We ran the RPA on formation and cohesion (on r2SCAN's orbitals) on YRhSb (P6̄2m, #189) and found that its RPA cohesive energy is 5.33 eV atom⁻¹ and its random-phase-approximation (RPA) formation energy is -1.11 eV atom⁻¹. When LiMg₂CoFeS₅ (P1, #1) is calculated with the RPA on formation and cohesion (on r2SCAN's orbitals), the RPA cohesive energy is 3.72 eV atom⁻¹. When HfZr₃O₈ (P1̄, #2) is calculated with the RPA on formation and cohesion (on r2SCAN's orbitals), the RPA cohesive energy is 7.36 eV atom⁻¹. We ran the RPA on formation and cohesion (on r2SCAN's orbitals) on Ca₂MgO₃ (P3̄m1, #164) and found that its RPA cohesive energy is 5.07 eV atom⁻¹ and its random-phase-approximation (RPA) formation energy is -3.10 eV atom⁻¹. When silicon disulfide (P2₁/c, #14) is calculated with the RPA on formation and cohesion (on r2SCAN's orbitals), the RPA cohesive energy is 4.09 eV atom⁻¹ and the random-phase-approximation (RPA) formation energy is -0.78 eV atom⁻¹. Measurements on SiS2 (Ibam) find a cohesive energy of 4.21 eV per atom (heats of formation) and a formation enthalpy of -250.6 kJ/mol (298 K). We ran the RPA on formation and cohesion (on r2SCAN's orbitals) on YNi2 (P63/mmc) and found that its RPA cohesive energy is 4.64 eV atom⁻¹ and its random-phase-approximation (RPA) formation energy is -0.37 eV atom⁻¹. When Cu₂IBr (C2/m, #12) is calculated with the RPA on formation and cohesion (on r2SCAN's orbitals), the RPA cohesive energy is 2.55 eV atom⁻¹ and the random-phase-approximation (RPA) formation energy is -0.33 eV atom⁻¹. We ran the RPA on formation and cohesion (on r2SCAN's orbitals) on AlB₃C₃ (R3̄c, #167) and found that its RPA cohesive energy is 5.96 eV atom⁻¹ and its random-phase-approximation (RPA) formation energy is -0.06 eV atom⁻¹. When Zr₂(CN₂)N₂ (P2₁/c, #14) is calculated with the RPA on formation and cohesion (on r2SCAN's orbitals), the RPA cohesive energy is 6.46 eV atom⁻¹. We ran the RPA on formation and cohesion (on r2SCAN's orbitals) on Pd₃Si (I4̄, #82) and found that its RPA cohesive energy is 4.36 eV atom⁻¹ and its random-phase-approximation (RPA) formation energy is -0.57 eV atom⁻¹. Experiment gives Pd3Si (Pnma) a formation enthalpy of -252.3 kJ/mol.